Computed values

Formula  Space group  System  Functional  Result
Pb2SeTe  R-3m  -1% (0001) biaxial strain  DFT-PBEsol  E(ε) − E(0) 1.302 meV atom⁻¹; average in-plane stress (tensile positive) -0.689 GPa
RuNiAl2  P4/mmm  -1% biaxial strain in the (001) plane  PET-OMat-S (machine-learned potential)  E(ε) − E(0) 2.410 meV atom⁻¹; average in-plane stress (tensile positive) -3.012 GPa
TaNb3N4  P-6m2  +1.5% (10-10) biaxial strain  MACE-MPA-0 (machine-learned potential)  E(ε) − E(0) 9.812 meV atom⁻¹; average in-plane stress (tensile positive) 9.516 GPa
CdHgS2  P3m1  -1% uniaxial strain parallel to [0001]  PET-MAD-S 1.6 (machine-learned potential)  E(ε) − E(0) 0.493 meV atom⁻¹; uniaxial normal stress (compression negative) -0.586 GPa
In5GaN6  P3m1  -3% (0001) biaxial strain  PET-OMat-S (machine-learned potential)  E(ε) − E(0) 22.30 meV atom⁻¹; average in-plane stress (tensile positive) -8.077 GPa
Cs3RbClI3  R-3m  +1% biaxial strain in the (10-10) plane  DFT-PBEsol  E(ε) − E(0) 0.639 meV atom⁻¹; average in-plane stress (tensile positive) 0.245 GPa
CdHgTe2  P3m1  [11-20]–[1-100] shear strain: +5.4%  DFT-PBE  E(ε) − E(0) 3.783 meV atom⁻¹; τ 0.635 GPa
MoAl2  P4/mmm  -1.5% (001) biaxial strain  PET-OMat-S (machine-learned potential)  E(ε) − E(0) 4.145 meV atom⁻¹; average in-plane stress (tensile positive) -2.155 GPa